First-principles data

crystal; case; theory; remark; result
InGaZnO₄ (amorphous, 6.9 surface OH per nm²); "Cl atom (bonded to Ga of the surface; accepting an H bond from O) of reacted TaCl5 (split into Cl4Ta (on In and O) and Cl (on Ga)), at a coverage of 0.86/nm²"; r2SCAN ΔSCF on r2SCAN+rVV10 geometries; "not checked against measurements; one small patch, and a learned potential made the glass; the surface is metastable, as it has a lower form; other products may be lower"; "Cl 2p3/2 core-level shift vs. the mean of the non-equivalent Ta-bonded Cl sites in gaseous TaCl₅ -3.08 eV; initial-state part of the Cl 2p3/2 shift (relative to Cl bonded to Ta in gaseous TaCl5, the mean over its unlike such atoms) -2.18 eV; final-state (screening) part of the Cl 2p3/2 shift (relative to Cl bonded to Ta in gaseous TaCl5, the mean over its unlike such atoms) -0.90 eV"
methyl-functionalized amorphous SiO₂ (model of SiOCH) with 2.8 Si-CH₃/nm² and 1.4 OH/nm²; reaction O-H* + SiH2(NEt2)2 → O-SiH2(NEt2)* + HNEt2 (SiH2(NEt2)2 = bis(diethylamino)silane), 1.45 nm² slab cell, gas phase at 10 Pa; transition-state theory on optB88-vdW//r2SCAN+rVV10; "r2SCAN+rVV10 missed its lab check on sticking probabilities; a higher saddle may lie on the way; one patch of a glass that a learned potential made; the slab may have a lower form"; "log10 of the site-normalised net rate (s⁻¹) at 150 °C, parallel reactions not considered 4.3; log10 of the site-normalised net rate (s⁻¹) at 250 °C, parallel reactions not considered 3.7; log10 of the site-normalised net rate (s⁻¹) at 350 °C, parallel reactions not considered 2.7; log10 of the site-normalised net rate (s⁻¹) at 450 °C, parallel reactions not considered 1.9"